Computed values

Calculations on fcc Ag(110) deposited on rhombohedral RhF3(10-14) with r²SCAN+rVV10 with HSE06 band edges (remark: this method failed a lab check: a barrier's change between two metals on one substrate) yield an electron injection barrier of 1.68 eV and a hole injection barrier of 1.52 eV.
Calculations on monoclinic Cu2SnS3(010) on top of perovskite NdScO3(100) with r²SCAN+rVV10 yield an interfacial work of separation of 1.15 J/m², a shortest film–substrate distance of 2.12 Å and a potential step due to the interface dipole of 1.19 eV.
Calculations on a BN/In2Se3-down heterobilayer with HSE06 with r²SCAN's spin-orbit shift yield a calculated bandgap of the bottom layer of 1.50 eV and a calculated bandgap of the top layer of 5.65 eV.
With r²SCAN+rVV10, we obtain for Fm-3m Cu(100) on Fm-3m ScAs(100) an interfacial work of separation of 2.03 J/m², a shortest film–substrate distance of 2.49 Å and a Φ(film) − Φ(substrate) of 0.338 eV.